[DFT-HSE06] Ge8Te7Se in R3m: computed band gap = 0.62 eV
[r²SCAN+rVV10] ordered Rb₀.₅K₀.₅OH in I4/m, tetragonal: shear modulus = 12 GPa, Young's modulus = 31 GPa
[DFT-HSE06] Fe₂Al₄O₉ in P3̄c1, trigonal: net moment = 0.00 μB/atom
[DFT-PBEsol] Ti₂ZnIn in P4/mmm, tetragonal: shear modulus = 54 GPa, Young's modulus = 141 GPa
[DFT-r2SCAN] RuB (ruthenium monoboride) in F4̄3m, cubic: energy of formation = 0.47 eV/atom
[DFT-r2SCAN] Ca₃ScAl₈ in R3m, rhombohedral: energy of formation = -0.38 eV/atom
[DFT-r2SCAN] HfAl₄C₄ in P3̄m1, trigonal: energy of formation = -0.40 eV/atom
[G0W0's levels and their symmetry (from r²SCAN, with HSE06's spin-orbit coupling)] SnIrTe in P2₁/c, monoclinic, start: r²SCAN: margin of the class by G0W0 = 1.14 eV, inversion energy by G0W0 (negative if inverted) = 1.14 eV
[DFT-r2SCAN] tungsten aluminium boride MAB phase: density = 10.64 g/cm³, energy above competing phases = -20 meV/atom, cohesive energy = 6.24 eV/atom, states at Fermi level = 0.19 per eV per atom
[DFT-HSE06] In2Si2O7 in C2/m: computed least direct gap = 4.85 eV
[DFT-r2SCAN] CuAl2-type Ta2Ni in I4/mcm, (310) surface, no spin: work function = 4.16 eV
[DFT-r2SCAN] Ti₅NbFe₄ in R3̄m, rhombohedral, (0001)-oriented surface, spin-unpolarized: surface energy = 2.00 J/m2
[DFT-r2SCAN] LaPtSb in F4̄3m, cubic: density = 9.46 g/cm³, energy above competing phases = 43 meV/atom, cohesive energy = 5.35 eV/atom
[DFT-r2SCAN] Co₅SiB₂ in I4/mcm, tetragonal, (213)-oriented surface: surface energy = 2.37 J/m2
[rev-vdW-DF2] Sb₂TeS₂ in C2/m, monoclinic: energy of formation = -0.21 eV/atom
[DFT-r2SCAN] Hf2Si in I4/mcm: bulk modulus = 148 GPa